Computed values

r2SCAN+rVV10 predicts that orthorhombic Au1 La1 S1 Te1 [Pbcm, #57] has a distance between the nearest gold and sulfur atoms of 2.56 Å, a distance between the nearest gold and tellurium atoms of 2.65 Å and a distance between the nearest lanthanum and sulfur atoms of 2.99 Å.

r2SCAN+rVV10 gives triclinic C₂₂H₃₀O₆S₂ [P1̄, #2] a distance between the nearest carbon and hydrogen atoms of 1.08 Å, a nearest-neighbour spacing d(C–C) of 1.33 Å, a distance between the nearest carbon and oxygen atoms of 1.34 Å and a distance between the nearest oxygen and sulfur atoms of 1.44 Å.